First-principles data

Crystal; Symmetry; Case; Method; Remark; Result
amorphous indium gallium zinc oxide with an atomic ratio of In:Ga:Zn = 1:3:6; -; "O atom (neighbours Zn at 1.88 Å (which has 4 O), Zn at 1.94 Å (3 O), In at 2.11 Å (5 O), Zn at 2.41 Å (5 O); 3.21 Å from the defect) at an O vacancy (charge 0; the missing O was bonded to 1 Ga and 3 Zn; nearest metals Zn at 1.5 Å, Zn at 1.6 Å, Zn at 1.9 Å, Ga at 2.6 Å and Zn at 3.1 Å)"; r2SCAN with half a core hole; "such values missed their lab check; a learned potential made the glass; includes a lasting rearrangement of the glass"; "O K-edge XAS onset shift vs. the same atom in the defect-free structure -0.87 eV; O K-edge XAS centroid shift vs. the same atom in the defect-free structure -0.11 eV"
the gas-phase ion-pair formation e⁻ + c-C4H7F → C4H7⁺ (SMILES [CH]1CCC1) + F⁻ + e⁻; -; parent molecule: fluorocyclobutane; B2GP-PLYP-D3(BJ)//ωB97X-D3(BJ); not checked against measurements; thermochemical threshold at 0 K 8.42 eV
gaseous PH2(OMe); -; name: methoxyphosphine; binary-encounter-Bethe (BEB) theory on Hartree-Fock orbitals with an ωB97M-V threshold; not checked against measurements; "Maxwellian electron-impact ionization rate coefficient at T_e = 2 eV 1.9e-16 m³/s; Maxwellian electron-impact ionization rate coefficient at T_e = 3 eV 1.5e-15 m³/s; Maxwellian electron-impact ionization rate coefficient at T_e = 5 eV 1e-14 m³/s; Maxwellian electron-impact ionization rate coefficient at T_e = 10 eV 5.4e-14 m³/s"
gaseous WF2Cl3; -; name: trichlorodifluorotungsten; binary-encounter-Bethe (BEB) theory on Hartree-Fock orbitals with an ωB97M-V threshold; "not checked against measurements; Hartree-Fock's electronic state may differ from DFT's"; "peak electron-impact total ionization cross section (TICS) 13.9 Å²; electron ionization (EI) cross-section peak energy 83 eV"
N dopant at the O site of amorphous In-Zn-O with cation ratio In:Zn = 1:1; -; defect of charge 0, N–Zn, N–In and N–In bonds 1.93, 2.08 and 2.19 Å long, respectively; DFT-r2SCAN; a learned potential made the glass; q_Bader of that N -1.10 e
7 atomic layers of N-terminated rocksalt TiN(111) between MnP-type PtSi(010) leads; -; bottom-to-top order, 3:13:3 commensurate interface supercell (surface cells per layer), max. strain 2.8%, layer-to-layer twist of close-packed rows 1°, then 1°; r2SCAN + Landauer transport; "this method missed its lab check on sharp joins of pure metals; an idealized interface; a lower structure may exist"; "resistance-area product 7.22 fΩ m²; electron reflection coefficient R (mean) 75.6 %; Landauer–Büttiker conductance per unit area 0.1047 ×10¹⁵ S/m²"
wurtzite-phase Al₀.₆₇Sc₀.₃₃N(0001) layer between two platinum (111) contacts held at the same potential; -; 8 cation planes thick, ordered alloy with zigzag chains of the rarer cation, at -2% biaxial strain, fcc Pt strained to fit the film, abrupt single-domain model; PBEsol on r2SCAN+rVV10 geometries; the same calculation in HSE06 missed its lab check; "φ_Bn at the interface where P points from the electrode into the film 1.76 eV; electron injection barrier at the electrode to which the polarization points 2.14 eV; hole Schottky barrier height with polarization pointing away from the interface 1.33 eV; hole injection barrier at the electrode to which the polarization points 0.95 eV"
H-transfer step from adsorbed CHCOH to the Cu(111) surface, CHCOH* → CHCO* + H*; -; -; harmonic transition-state theory on optB88-vdW//rev-vdW-DF2; "the same calculation in rev-vdW-DF2 missed its lab check on barriers; a much lower path may exist"; "200 °C forward rate constant, log10(k/s⁻¹) 3.0; 300 °C forward rate constant, log10(k/s⁻¹) 5.0; 400 °C forward rate constant, log10(k/s⁻¹) 6.4; log10 of the reverse reaction rate per site in s⁻¹ at unit coverages and 300 °C 0.7; base-10 logarithm of the reactive sticking coefficient at 300 °C 0.0"
Zr-substituted rutile TiO₂ (1 Zr_Ti per 8-f.u. cell); -; Cm phase, epitaxially strained in the (110) plane to match IrO₂, ideal rutile parent axes ordered a ≤ b; DFT-PBEsol; "not checked against measurements; for one orientation of the dopants; its symmetry isn't settled; undoped rutile TiO2 comes out much too soft; includes local shifts around the defects"; "polar displacement parallel to a averaged over titanium sites 0.001 Å; mean Ti polar displacement ⟨u_b⟩ 0.001 Å; mean Ti polar displacement along the c axis 0.163 Å"
rearranged configuration of clean monoclinic HfO₂(001) after F-for-O substitution (8.5 O nm⁻², 2 F per O); -; reaction O(surface) + 2 HF(g) → 2 F(surface) + H2O(g), 1.05 nm² surface cell; HSE06//r2SCAN+rVV10; "not checked against measurements; a rebuilt layer, which a real surface needn't reach"; "mean ΔE_rxn from zero up to this coverage -1.85 eV; average reaction energy from 5.7 per nm² to this coverage -1.19 eV"
YIr₃B₂; No. 191; DFT-r2SCAN optimised crystal structure; r2SCAN with spin–orbit coupling + Boltzmann transport with a constant mean free path; not checked against measurements; "relative resistivity change in a transverse magnetic field (orbital effect, averaged over three axes, B times mean free path of 100 T nm) 1.7 %; relative resistivity change in a transverse magnetic field (orbital effect, averaged over three axes, B times mean free path of 1000 T nm) 46 %; orbital Δρ/ρ (B ∥ I, three-axis average, Bℓ = 100 T nm) 0.72 %; orbital Δρ/ρ (B ∥ I, three-axis average, Bℓ = 1000 T nm) 13 %"
an O vacancy near the interface of HfO2/SiO2 on Si(001); -; 2.2 Å into the amorphous SiO2 from interface 4, the lower (001) face of Si against SiO2, at a site bonded to 2 Si, Fermi level at the VBM of Si, against O2 molecules; DFT-r2SCAN; "one site in one model; not checked against measurements"; "defect formation energy in charge state +1 5.94 eV; defect formation energy in charge state 0 5.33 eV"